Computed values

hydroxylated α-cristobalite SiO2(101) (single silanols, 4.9 OH/nm²), surface O atom (bonded to H and Si, and to Mg of the adsorbate; level with the adsorbate-free surface's top heavy atom; one of 2 alike) beside the adsorbed product of the step O-Mg(C5H5)* + O3 → O-Mg(C5H5O3)* (earlier: MgCp2 binds at O-H and loses Cp as CpH), areal coverage of 0.61 per square nanometer by r2SCAN+rVV10 (remark: the product may have lower forms) → O-H bond distance 0.96 Å, O-Si bond distance 1.64 Å, O–Mg bond length to the adsorbate 2.33 Å